First-principles data

When Al(Me-amd)Cl2 adsorbed on Al/Cu-terminated θ-CuAl2(101) (Me-amd: N,N'-dimethylacetamidinate) is calculated with optB88-vdW//rev-vdW-DF2 (remark: the same calculation in rev-vdW-DF2 missed its lab check on binding energies; some starts fell apart, so it may be short-lived), the harmonic free energy of adsorption at 10 Pa (200 °C) is -0.10 eV, the harmonic free energy of adsorption at 10 Pa (300 °C) is 0.20 eV and the harmonic free energy of adsorption at 10 Pa (400 °C) is 0.50 eV.
When an ordered monolayer of the amine C8H19N (R-NH2 → RNH2*, R = octyl) on bare CoSi2(111), ending in a Si-Co-Si trilayer (3.28 molecules per nm², 2 per cell) is calculated with rev-vdW-DF2 (remark: this kind of calculation missed its lab check), the monolayer thickness (from the uncoated surface's top atom to the molecules', not counting H) is 8.0 Å.
We ran r²SCAN on HSE06 geometries on a K_Ga center in hexagonal gallium nitride (charge -1, spin 1/2, about Cs symmetry, nucleus: Ga with 4 N at 1.93 to 1.94 Å, 1.94 Å from the atom with the most spin, mean of 2 alike) and found that its quadrupole coupling eQVzz/h of ⁶⁹Ga is 15.3 MHz and its net spin on the atom (in its Voronoi cell) is -0.009 electrons.
We ran r²SCAN+rVV10 with HSE06 band edges on an As_S center in rock-salt lead sulfide (with the pure elements as reservoirs) (remark: not checked against measurements) and found that its formation energy with Fermi level in mid gap is 1.40 eV and its most stable charge with Fermi level in mid gap is -1 e.
We ran r²SCAN ΔSCF on r²SCAN+rVV10 geometries on a Ru atom (bonded to 5 O, and to 2 Ru of the surface) of intact adsorbed Ru(acac)3 on pristine ruthenium (0001) substrate (coverage 0.63 per nm²) (remark: not checked against measurements; partly dissociated, with a bond stretched by over 18%; less sure for a transition metal in a compound) and found that its core-level Ru 3d5/2 binding-energy shift (relative to Ru bonded to 10 C in gaseous RuCp2, after adding the adsorbate-free surface's work function) is -0.10 eV, its initial-state part of the Ru 3d5/2 shift (relative to Ru bonded to 10 C in gaseous RuCp2, after adding the adsorbate-free surface's work function) is 2.90 eV and its final-state (screening) part of the Ru 3d5/2 shift (relative to Ru bonded to 10 C in gaseous RuCp2, after adding the adsorbate-free surface's work function) is -3.00 eV.
We ran PBEsol on r²SCAN+rVV10 geometries on a substrate-free Hf0.5Zr0.5O2 film 8 cation layers thick, cut parallel to the (112) plane of the tetragonal P42/nmc crystal (indexed on a 3.6 × 3.6 × 5.2 Å cell, Hf and Zr in alternate planes, with 1 HCl taken up on each face per 37 Å² cell) (remark: not checked against measurements; it may have no barrier to the lower form; rough, as the bare film leaves this phase; only metastable) and found that its energy change from the bare film (per HCl taken up, negative if favorable) is -1.976 eV.
When an O atom (bonded to 3 In and 1 Zn; 3.77 Å from the defect) at an O vacancy (charge +2; the missing O was bonded to 1 In and 2 Zn; nearest metals Zn at 2.0 Å, Zn at 2.1 Å, In at 2.3 Å, Zn at 3.2 Å and In at 3.6 Å) in indium zinc oxide (amorphous, 5 In per 1 Zn) is calculated with LAK on r²SCAN geometries (remark: such values missed their lab check; a learned potential made the glass), the quadrupole coupling C_Q of ¹⁷O is -0.95 MHz.
We ran rev-vdW-DF2 on an ordered monolayer of the phosphonic acid C10H6F17O3P (R-PO(OH)2 → RPO3* + H2, R = 1H,1H,2H,2H-perfluorodecyl) on bare (110) surface of NiAl (3.46 molecules per nm², 2 per cell) (remark: this kind of calculation missed its lab check; such changes were mostly too negative) and found that its change in work function on coating is 0.18 eV.
We ran DFT (LDA) on Be-substituted polar orthorhombic ZrO2 with Be on 3.12% of cation sites and 1.56% of the O sites vacant to compensate it ((001) film at 0% biaxial strain, one quasi-random Zr31BeO63 cell, lowest unconstrained path found for polarization reversal in 32 formula units) (remark: not checked against measurements) and found that its switching barrier is 15.2 meV per formula unit.
We ran r²SCAN with semicore states on an O atom (bonded to 3 In and 1 Ga at 1.95 to 2.22 Å) in amorphous In-Ga oxide (In:Ga = 2:1) (defect-free, quenched sample 7) (remark: such values missed their lab check; a learned potential made the glass) and found that its quadrupole coupling C_Q of ¹⁷O is -1.89 MHz.
We ran RPBE//r²SCAN+rVV10 on the etch step (*Ge)GeBr3 → *GeBr + GeBr2(g) (GeBr2 leaving; once the site has reacted with 2 HBr) on Ge(100)-2×1 with the dangling bond of every dimer atom saturated by one H (1.28 nm² cell) (remark: r2SCAN+rVV10 missed its lab check on desorption; may include the relief of strain in an etched pit) and found that its reaction energy (to the separated products) is -0.15 eV.
When a nearest-neighbor Ti_Zr–O_i pair in baddeleyite (zirconia) (charge +1, spin 1/2, about C1 symmetry, nucleus: Zr with 8 O at 2.05 to 2.78 Å, 2.78 Å from the atom with the most spin) is calculated with r²SCAN on HSE06 geometries (remark: the isotropic part is numerically unsure by about 3 MHz; the isotropic part lacks core polarization; in a test radical the isotropic part was over 25% off the all-electron value), the isotropic ⁹¹Zr hyperfine coupling a is -3.43 MHz.
When *Al(CH3)F → *Al(CH3) + *F over Pt(111) is calculated with RPBE//rev-vdW-DF2 (remark: a bond is so stretched that an adsorbate may be little more than its pieces), the activation barrier from the adsorbed reactant is 1.83 eV.
We ran r²SCAN + T-matrix and Boltzmann transport on In on Zn's site in zinc-blende ZnSe (space group F-43m) (charge +1, no free-carrier scattering, 1e20 defects/cm³) (remark: this method missed its lab check on dopants that give free carriers; the defect's scattering is probably a little low) and found that its reduction of the lattice thermal conductivity at 300 K is 13 % and its added thermal resistivity at 300 K is 8.4 m K/kW.
We ran rev-vdW-DF2 on an ordered monolayer of the phosphonic acid C10H6F17O3P (R-PO(OH)2 → RPO3H* + H*, R = 1H,1H,2H,2H-perfluorodecyl, H* on a surface anion) on uncoated hexagonal La2O3 (0001) (2.49 molecules per nm², 1 per cell) (remark: this kind of calculation missed its lab check; protons moved, so the layer isn't quite the equation's product; includes a rearrangement of the surface) and found that its monolayer thickness (from the uncoated surface's top atom to the molecules', not counting H) is 12.1 Å.
When the band of the O-H stretch of hydrogen-bonded OH bonded to Hf and Si (the lower in wavenumber of 2 such; one mode per cell) at the reacting site after the step O-H* + HfCl4 → O-HfCl3* + HCl on α-quartz SiO2(10-10) with 7.6 vicinal silanols per nm² (1.3 nm² cell) is calculated with DFT-PBEsol (remark: such values missed their lab check in r2SCAN+rVV10; the product may have lower forms), the harmonic wavenumber is 3049 cm-1.